First-principles data

Compound	Symmetry	System	Theory	Remark	Result
amorphous InGaZnO_x (In/Ga/Zn molar ratio 1/3/6)	-	Zn atom (bonded to 4 O; 2.54 Å from the defect) at interstitial H (charge +1; as a hydroxyl; nearest metals Zn at 2.5 Å, Zn at 2.7 Å, In at 2.7 Å, Zn at 2.7 Å and Ga at 2.8 Å)	r2SCAN	not checked against measurements; a learned potential made the glass; includes a lasting rearrangement of the glass; without the cell's charged background, about 0.2 eV higher per unit of positive charge; with the core hole its sign may differ	initial-state contribution to the Zn 1s binding energy shift from the average over Zn atoms in the defect-free film -0.02 eV; Zn 1s binding energy shift in the initial-state approximation, relative to the same atom without the defect 0.20 eV
InN	-	interstitial zinc	r2SCAN	-	closest zinc–nitrogen distance, charge state +2 2.03 Å
Ti	P6_3/mmc, hexagonal	substitutional Ag on the Ti site at a prismatic ⟨a⟩ edge dislocation, 1/3⟨11-20⟩(1-100) slip system, line direction ξ = [0001], 1 defect per 9.2 Å of line length	PBEsol	-	Ag nearest-neighbour distance at the dislocation core 2.61 Å; Löwdin charge on Ag at the dislocation core 0.44 e; core-centre distance of the minimum-energy site 1.3 Å; excess Voronoi cell volume at its preferred segregation site in the solute-free core -4.4 %
LiPtGa2	Fm-3m, cubic	orientation-averaged, single crystal, diffuse surface scattering (p = 0)	PBEsol + a Boltzmann size-effect model	not checked against measurements; its bulk resistivity comes from a calculation that missed its lab check	electrical resistivity at T = 295 K for a square cross-section interconnect line with 5 nm width 31.1 μΩ·cm; electrical resistivity at T = 295 K for a square cross-section interconnect line with 10 nm width 20.3 μΩ·cm; electrical resistivity at T = 295 K for a square cross-section interconnect line with 20 nm width 14.8 μΩ·cm; electrical resistivity at T = 295 K for a square cross-section interconnect line with 50 nm width 11.6 μΩ·cm
Al3Sc	Pm-3m, cubic	C atoms randomly occupying interstitial sites, 2.9 defects per 100 lattice sites, static lattice, directionally averaged	LDA + Kubo-Greenwood on PBEsol geometries	not checked against measurements	ρ0 30.6 μΩ·cm; residual electrical resistivity normalized by defect concentration 11 μΩ cm per % of sites
CoSi(100) slab with one Zn atom substituted at the Si site 4.4 Å below its Co/Si-terminated surface	-	-	BEEF-vdW on rescaled rev-vdW-DF2 geometries	the same calculation in rev-vdW-DF2 missed its lab check on pure metals; the clean slab may be magnetic	E_sub (Zn replacing Si, solid Zn and Si as references) 1.25 eV
V_O defect in amorphous Ga2O3	-	180-atom model no. 1	HISS + transition-state theory with r²SCAN prefactors	a learned potential made the glass; not checked against measurements; the highest saddle's energy is only estimated	log D (base 10, D in cm²/s) for the +2 charge state at 100 °C -29.4; log D (base 10, D in cm²/s) for the +2 charge state at 200 °C -23.3; log D (base 10, D in cm²/s) for the +2 charge state at 300 °C -19.3; log D (base 10, D in cm²/s) for the +2 charge state at 400 °C -16.4
H2 adsorbed on Ir(111) precovered with 7.8 CH per nm²	-	1.03 nm² cell	RPBE//rev-vdW-DF2	the same calculation in rev-vdW-DF2 missed its lab check on clean surfaces	E_ads (negative if bound) -0.08 eV; adsorption energy relative to that on the clean surface (positive = destabilized) -0.10 eV